First-principles data

Within r2SCAN, C at a substitutional site neighboring a F interstitial defect (C_Ge–Fᵢ) in diamond-cubic Ge [Fd3̄m] (at the experimental lattice parameters, charge state +1) is found to have an average partial charge from Bader analysis of 2 germanium atoms 3.9 Å away from the defect center of 0.00 e, an average partial charge from Bader analysis of 2 germanium atoms 4.6 Å away from the defect center of -0.01 e, a Bader partial charge q on one germanium atom lying 5.0 Å from the defect center of -0.03 e and a Bader partial charge q on one germanium atom lying 5.2 Å from the defect center of 0.01 e.